Task: estimate the r2SCAN ΔSCF on r2SCAN+rVV10 geometries result for a surface Al atom (bonded to 3 O, and to C and Al of the adsorbate; 0.4 Å above the adsorbate-free surface's top heavy atom) beside intact adsorbed AlEt3 on clean (0001) face of Al₂O₃ in the alpha phase (adsorbed at an areal density of 0.73/nm²) (remark: its lab check passed, but had no case like this; its calibration, in a metal, may not carry over; at best metastable, as a reacted form is lower).
Answer: core-level Al 2p3/2 binding energy (from the vacuum level of the adsorbate-free surface, calibrated to one measured line) 78.09 eV